DFT results

We ran LAK ΔSCF on r²SCAN geometries on an O atom (neighbours Ga at 1.88 Å (which has 5 O), Zn at 1.93 Å (5 O), In at 2.13 Å (6 O)) in am-InGaZnO4 (defect-free, melt-quenched sample 7) (remark: not checked against measurements; a learned potential made the glass) and found that its core-level O 1s binding-energy shift (relative to its element's mean in the defect-free film) is -0.94 eV.